CsLaNi3Hf2Te6 (P31m) was studied in r2SCAN meta-GGA, where its formation energy equals -0.97 eV per atom.
Within r2SCAN meta-GGA, Os2Si (Fm-3m) is found to have a formation energy of 0.22 eV per atom.
tetragonal ZrTaCN (P4/mmm) was studied in r2SCAN meta-GGA, where its formation energy equals -1.23 eV per atom.
rhombohedral cesium platinum sulfide Cs$_{4}$Pt$_{3}$S$_{5}$ (R$\bar{3}$c) was studied in r2SCAN meta-GGA, where its formation energy equals -0.98 eV per atom.
Within r2SCAN meta-GGA, monoclinic nickel rhenium oxide NiReO$_{4}$ (P2/c) is found to have a formation energy of -1.55 eV per atom.
Zn3CoS4 (P-43m) was studied in r²SCAN+rVV10, where its formation energy equals -0.84 eV per atom.
Within r2SCAN meta-GGA, trigonal cesium rubidium oxide Cs$_{14}$Rb$_{4}$O$_{7}$ (P$\bar{3}$) is found to have a formation energy of -0.91 eV per atom.
Within r2SCAN meta-GGA, tetragonal manganese copper arsenide Mn$_{3}$Cu$_{2}$As$_{3}$ (I4/mmm) is found to have a formation energy of -0.28 eV per atom.
Within r2SCAN meta-GGA, LiSc2CoC4 (Immm) is found to have a formation energy of -0.27 eV per atom.
orthorhombic OsSiS (Pmn2$_{1}$) was studied in r²SCAN+rVV10, where its formation energy equals -0.43 eV per atom.
Within r²SCAN+rVV10, orthorhombic BaCuScTeSe$_{2}$ (Cmcm) is found to have a formation energy of -1.58 eV per atom.
Within HSE06 hybrid DFT, orthorhombic Pt$_{2}$GeP$_{2}$S (Pca2$_{1}$) is found to have a formation energy of -0.75 eV per atom.
monoclinic thorium protactinium carbide Th$_{3}$PaC$_{4}$ (C2/m) was studied in DFT (PBEsol), where its formation energy equals -0.32 eV per atom.
Within r2SCAN meta-GGA, hexagonal Ba-Ag-Au-Cd compound BaAg$_{3}$AuCd (P$\bar{6}$m2) is found to have a formation energy of -0.28 eV per atom.
trigonal ordered AgMg$_{2.5}$Cd$_{1.5}$I$_{9}$ (P321) was studied in r²SCAN+rVV10, where its formation energy equals -0.91 eV per atom.
Within r2SCAN meta-GGA, rhombohedral calcium iron nickel phosphide CaFe$_{3}$NiP$_{12}$ (R$\bar{3}$) is found to have a formation energy of -0.53 eV per atom.